LAK gives the (001) surface of Si [Ia-3, #206] (13.3 Å layer with hydrogen surface passivation) an electron affinity of 3.92 eV. DFT (PBE) gives C<sub>4</sub>KY [C2/m, #12] a lowest optical phonon at the zone centre (negative if imaginary) of 96.90 cm⁻¹. DFT (PBE) predicts that Sb substituting for C in Si4GeC3 [P-43m] (1 in 12) (remark: doubtful) has a substitution energy of 1.40 eV. PET-OMat-S+D3(BJ) (machine-learned potential) predicts that Ta2Br5Cl3 [Cm] has a formation energy of -1.32 eV per atom. DFT (r2SCAN) predicts that ordered Ga<sub>0.25</sub>Al<sub>0.75</sub>N [Pm, #6] has a lattice constant a of 5.038 Å, a lattice constant b of 3.125 Å and a lattice constant c of 5.410 Å. DFT-LDA predicts that antimony at the silicon position in thortveitite (O<sub>7</sub>Sc<sub>2</sub>Si<sub>2</sub>) (site fraction 1/6) (remark: doubtful: it includes the strain energy of another functional's geometry) has a substitution energy of 7.54 eV. LDA (VWN) gives Bi<sub>2</sub>ClIS<sub>2</sub> [Pmn2<sub>1</sub>, #31] a computed band gap of 1.62 eV. PBEsol+D3(BJ) gives matlockite-type BiClO (remark: doubtful: it includes the strain energy of another functional's geometry) a formation energy of -1.43 eV per atom. When it is measured, the formation enthalpy is -1.27 eV/atom (tetragonal). DFT (PBE) gives C<sub>3</sub>Hf<sub>2</sub>W<sub>2</sub> [R-3m, #166] a density of states within about 0.4 eV of the Fermi level of 0.449 states/eV per atom. LAK predicts that tantalum at the hafnium position (site 1 of 2) in ordered Hf<sub>0.75</sub>Zr<sub>0.25</sub>O<sub>2</sub> [P-4m2, #115] (16.7% Ta-doped) has a computed widest gap near the Fermi level of 3.840 eV and a computed gap between filled and empty levels of 0.578 eV. DFT (PBE) predicts that As<sub>2</sub>Pt [P-3m1, #164] has a lattice constant a of 3.643 Å, a lattice constant c of 4.956 Å, a density of 10.05 g/cm³, a mean distance to the nearest neighbour of 2.548 Å and a shortest distance between two atoms of 2.548 Å. Experiment gives As2Pt (pyrite, Pa-3) a density of 10.778 g/cm³ (298 K, X-ray diffraction). DFT (PBE) predicts that Cu<sub>2</sub>In<sub>2</sub>SSe<sub>3</sub> [C2, #5] has a mean distance from Se to its 4 nearest neighbours of 2.553 Å. DFT (r2SCAN) gives HgIn2S4 [I41/amd] a computed widest gap near the Fermi level of 0.935 eV and a computed gap between filled and empty levels of 0.935 eV. When HgIn2S4 (spinel, Fd-3m) is measured, the band gap is 2.0 eV (300 K, direct, optical). PET-OMAD-S+D3(BJ) (machine-learned potential) gives InGaS2 [R3m] an elastic constant C44 of 15.89 GPa. DFT (PBEsol) predicts that the (010) surface of ordered Pt<sub>2</sub>Ge<sub>0.5</sub>Si<sub>0.5</sub> [C2/m, #12] (6.0 Å slab) (remark: doubtful: it includes the strain energy of another functional's geometry) has a surface energy of 1.77 J/m². DFT (r2SCAN) predicts that Na2Ag4S3 [C2/m] has a mean distance from Na to its 13 nearest neighbours of 3.272 Å.